Calculated properties

- calcium- and zirconium-codoped wurtzite AlN, with 16.7% and 16.7% of cation sites occupied, respectively, 0% biaxially strained (0001) film, disorder represented by a single Al32Ca8Zr8N48 SQS, concerted polarization flip through the flat-layered hexagonal structure: GGA-PBEsol (remark: not checked against measurements) ΔEsw (switching barrier) 265.9 meV per formula unit, energy of the polarization-reversed state with respect to the starting state, for a fixed dopant arrangement -15.4 meV per formula unit, half the switched polarization along c 109.9 μC/cm2
- AlAs in F-43m, Si on Al's site at the As core of the 30° Shockley partial, Burgers vector 1/6⟨112⟩, line along ⟨110⟩, glide plane (111), core structure: glide set, with its core atoms paired along the line, one defect per 16.1 Å of line: HSE06 on r2SCAN geometries (remark: the same calculation in r2SCAN missed its lab check in Si; includes the potential of a charged line, which depends on the cell) binding energy to the dislocation in charge state +1 (positive = attractive) 0.07 eV
- amorphous Ga-Zn oxide (Ga:Zn = 1:5), Ga atom (with a share of the trapped electrons; neighbours O at 1.91, 1.97 and 1.97 Å; nearest metal Zn at 2.44 Å; 1.59 Å from the defect) at an O vacancy (charge 0; the missing O was bonded to 1 Ga and 3 Zn; nearest metals Ga at 1.6 Å, Zn at 1.7 Å, Zn at 2.6 Å, Zn at 2.8 Å and Ga at 3.2 Å): r²SCAN (remark: such values missed their lab check; a learned potential made the glass) C_Q (e²qQ/h) of ⁷¹Ga -27.5 MHz, quadrupolar asymmetry parameter ηQ 0.67
- Pt grain-boundary diffusion in the (11-21)[1-100] symmetric tilt GB of HCP Ru: RPBE (remark: the same calculation in r2SCAN missed its lab check) diffusion activation energy along [1-100], including any defect formation 3.05 eV, diffusion activation energy along [11-2-6], including any defect formation 3.05 eV, activation energy in the easiest direction minus the bulk value -1.63 eV, activation enthalpy of s·δ·Dgb relative to volume diffusion, lowest-energy direction -1.76 eV
- H substituting for one Ti atom at a depth of 3.1 Å in Si/Ti-terminated TiSi(210), axes b < c < a, H sits at the side of the vacancy, whose formation is included: rev-vdW-DF2 (remark: this method missed its lab check on pure metals) E_sub(H_Ti), references ½ H2 gas and solid Ti 3.01 eV, segregation energy relative to the equivalent site 5.1 Å below the surface (negative if this site is favored) -0.18 eV
- sphalerite (zinc sulfide), Rh_{Zn} defect: DD-RSH-CAM lowest value of q among the stable charge states -1 e
- otherwise clean AlN(10-10) surface, reaction H2O(g) + Cl* → OH* + HCl(g) (exchange with a surface group; the molecule's H atom bonds to the surface group's Cl atom, and the rest of the molecule stays on the surface) at a surface Al atom, adjacent N-H group, surface supercell of 1.23 nm²: ωB97M-V//r2SCAN+rVV10 (remark: not checked against measurements) adsorption energy prior to reaction, negative for binding 0.15 eV, reaction energy with both reactants and products at infinite separation 0.69 eV, E(adsorbed products) − E(separated reactants), before desorption -0.08 eV, desorption energy of the gas-phase product 0.77 eV
- β-Si3N4(0001) with 6.0 NH2/nm² and 6.0 NH/nm², band of the scissor of NH2 bonded to Hf and Si (2 modes per cell) at the reacting site after the step N-H* + N-Hf(NH2)3* → (N)2Hf(NH2)2* + NH3 (earlier: HfCl4 binds at N-H and loses Cl as HCl, then NH3 replaces the grafted group's Cl with NH2, releasing HCl (three times)), A_cell = 1.5 nm²: GGA-PBEsol (remark: such values missed their lab check in r2SCAN+rVV10; the product may have lower forms) harmonic freq. (intensity-weighted avg.) 1491 cm^-1
- tantalum hemicarbide in P-3m1, iridium diffusion by exchange with a vacancy, substitutional on the Ta site, paired with V_Ta: optB86b-vdW on r2SCAN geometries (remark: not checked against measurements; the host rearranges differently round the pair and the lone vacancy) impurity–vacancy binding energy (positive if attractive) 0.76 eV
- BiSbTe3 in P2/m, Ag_{Bi} defect, atomically ordered alloy: DD-RSH-CAM + a hydrogenic model with r2SCAN's band mass (remark: an unsure finite-size correction; spin-orbit coupling matters here, and is left out; less sure for a partly filled d or f shell; this method missed its lab check) (0/−1) level relative to the valence band maximum 0.00 eV, (0/−1) level's depth below the conduction band minimum 0.47 eV, (−1/−2) level relative to the valence band maximum 0.00 eV, (−1/−2) level's depth below the conduction band minimum 0.47 eV
- clean, dimerized Si0.5Ge0.5(100) with p(2x2) dimer buckling, S atom (bonded to H and C, and to Si of the surface) of intact adsorbed EtSH, surface coverage 0.82 nm⁻²: r2SCAN+rVV10 (remark: one random arrangement of the alloy) r(S-H) 1.37 angstrom, r(S-C) 1.83 angstrom, interatomic distance of the S-Si bond (adsorbate to substrate) 2.31 angstrom, perpendicular height above the outermost heavy atom of the adsorbate-free substrate 1.5 angstrom
- Si3H8* → SiH3SiH2SiH2* + H* step on Si-terminated t-MoSi2(112) at a PF3 precoverage of 4.0 nm⁻², lateral cell area: 1.24 nm²: optB88-vdW//rev-vdW-DF2 (remark: the same calculation in rev-vdW-DF2 missed its lab check on clean surfaces' barriers; the surface itself rearranges; the layer rearranges into a lower form than its reference; an adsorbed state may be short-lived; the layer has a lower arrangement that the search missed; counts from the reactant's rearranged layer; the top may be too high, as its layer is in a higher form than the reactant's; the search may have missed a lower arrangement of the layer) reaction barrier measured from the adsorbed reactant 0.48 eV
- wurtzite GaN in P63mc, Li on Ga's site next to Mg on Ga's site, charge -1, spin 1, about Cs symmetry, nucleus: Ga with 4 N at 1.95 Å, 5.99 Å from the atom with the most spin: r2SCAN on HSE06 geometries (remark: the isotropic part lacks core polarization; in a test radical the isotropic part was over 25% off the all-electron value) isotropic hyperfine parameter a(⁶⁹Ga) -7.82 MHz, b(⁶⁹Ga) (axial hf term, A∥ = a + 2b) 0.29 MHz
- Ca5Hf4O13 in Cmc2_1: r2SCAN+rVV10 with PBEsol's Born charges and ε∞ (remark: not checked against measurements) total (electronic + ionic) dielectric constant (at 0 K) 22.4
- cubic Y2O3 in Ia-3, Sc on Y's site, in its lowest form at each charge: DD-r2SCAN (remark: not checked against measurements) (+1/0) level relative to the valence band maximum 0.97 eV, pressure coefficient of ε(+1/0) − EV -13 meV/GPa, pressure coefficient of EC − ε(+1/0) 42 meV/GPa
- amorphous In-Ga-Zn oxide (In:Ga:Zn = 1:1:4), O atom (bonded to 2 In and 1 Ga; 3.29 Å from the defect) at an O vacancy holding one H (charge -1; as H on metal; the missing O was bonded to 1 In and 3 Zn; nearest metals Zn at 1.7 Å, Zn at 1.9 Å, Zn at 2.0 Å, In at 2.4 Å and Zn at 3.6 Å): r²SCAN (remark: not checked against measurements; a learned potential made the glass; it may ionize in a larger cell; metals trap two of the electrons, and in HSE06 such forms are almost never as stable as charge +1; includes a lasting rearrangement of the glass; without the cell's charged background, about 0.2 eV higher per unit of positive charge; with the core hole its sign may differ) initial-state O 1s core-level binding energy shift relative to the O average in the defect-free film -0.18 eV, defect-induced initial-state shift in the O 1s binding energy of the same atom 0.23 eV
- zirconium disilicide in Cmcm, diffusion of interstitial fluorine, slowest axis ∥ [010]: PBEsol + harmonic transition-state theory on rescaled r2SCAN geometries and vibrations (remark: not checked against measurements; most of the impurity would be trapped at vacancies, so a measured diffusivity would be lower) log10 diffusivity (m²/s, T = 100 °C) -22.4, log10 diffusivity (m²/s, T = 400 °C) -14.9, log10 diffusivity (m²/s, T = 800 °C) -11.5, diffusion Ea (local Arrhenius slope, 400 °C) 1.23 eV, common logarithm of the diffusion frequency factor D₀ in m²/s at 400 °C -5.7
- K-doped polar orthorhombic Hf0.5Zr0.5O2 (Pca2₁) with K on 6.25% of cation sites and charge-compensating vacancies on 4.69% of O sites, mechanically free, single Hf15Zr15K2O61 SQS, monodomain, long axis as 1, polarization as 3, sign of P taken from the fluorite reference: LDA (remark: not checked against measurements; a more distorted form of the stress-free polar phase is lower) C11 368 GPa, C22 325 GPa, C33 328 GPa, C23 114 GPa, C13 122 GPa, C12 147 GPa
- SiO2 on (110)-oriented Si0.75Ge0.25 strained to match the silicon lattice, O atom (bonded to 2 Si at 1.61 to 1.68 Å with an angle of 140°; 3.3 Å from the defect's centre; 0.8 Å into the amorphous SiO2 from the interface) at a Si dangling bond (backed by three Si, a centre of the Pb family) (charge -1; 0.5 Å into the Si0.75Ge0.25 from the interface) in a stack: HSE06 ΔSCF (remark: atoms' shifts narrowly missed their lab check; one small model of the interface) core-level shift (CLS) of O 1s from its mean binding energy inside the pristine (defect-free) amorphous SiO2 -1.47 eV
- amorphous phase of In-Ga-Zn-O with 1:4:1 cation stoichiometry, Zn atom (bonded to 3 O; to 4 O without the defect; 1.92 Å from the defect) at an O vacancy (charge 0; the missing O was bonded to 1 Ga and 2 Zn; nearest metals Zn at 1.5 Å, Ga at 1.7 Å, Zn at 1.9 Å, Ga at 3.2 Å and In at 3.6 Å): HSE06 on r2SCAN geometries (remark: such values missed their lab check; a learned potential made the glass; includes a lasting rearrangement of the glass; the sign means little, as η is near 1) ⁶⁷Zn NMR quadrupolar coupling parameter C_Q -30.2 MHz
- zinc-blende gallium antimonide, Sb_{Ga} defect, q = 0: r²SCAN q_Bader(Sb) for one atom 0.0 Å from the defect center 0.17 e, average Bader charge of 4 Sb atoms 2.9 Å from the defect center -0.29 e, average Bader charge of 3 Ga atoms 4.3 Å from the defect center 0.31 e, average Bader charge of 9 Ga atoms 4.4 Å from the defect center 0.31 e, average Bader charge of 3 Sb atoms 5.1 Å from the defect center -0.31 e
- Cl diffusion along the coincidence interface of Cu(111) with Al-terminated α-Al2O3(0001), matched at 13:4 surface cells, rotated by 13.9°, Al2O3 strained by -4.2% and -4.2%: r²SCAN (remark: this method missed its lab check; an idealized interface; the cell's two interfaces act on each other across the thin layer) relative energy of substitutional Cl, referenced to the most stable Cl state there 0.27 eV
- first transition state in the aqueous cleavage of the Si-N bond of Si(NHSiH3)F2-NHSiH3 (a cluster model of silicon nitride) by F⁻ with NH4⁺, 3 further explicit waters, etchant at 1 mol/L, its parts already together, associative path; at this point: Si-F forms: B3LYP-D4/C-PCM d(Si–N) for the bond to the leaving group 1.694 angstrom, imaginary frequency (absolute value) 34 cm^-1, r(Si–F, forming) 2.716 angstrom, bond angle between the attacking and departing groups 80 °
- zincite (zinc oxide), Mo_{Zn} defect, q = +4: r2SCAN + T-matrix (remark: not checked against measurements; the defect's scattering is probably a little low; a charged defect's resonance can depend on the cell's size; the change in the bonds probably reaches beyond the atoms calculated; rough, as a distortion around the defect is nearly unstable) f_res,min from the phonon scattering phase shifts, sharp or broad resonance 1.7 THz